## Al2Fe3Ge (P-3m1, #164)
r²SCAN results
rigidity modulus: 56 GPa
Young's modulus of elasticity: 144 GPa

## FeCa2N2 (C2/m, #12)
r²SCAN results
bulk elastic modulus: 80 GPa

## schafarzikite (FeSb2O4)
r²SCAN+U results
largest local moment: 3.47 μB
magnetization: 0.00 T
energy of the lowest non-ferromagnetic order relative to the ferromagnetic state: -16 meV per magnetic atom
experiment: ordered moment = 3.8 μB (for Fe, 4.2 K)

## rock-salt lithium chloride (Fm-3m, #225)
r²SCAN+rVV10 results
net spin moment: 0.00 μB/atom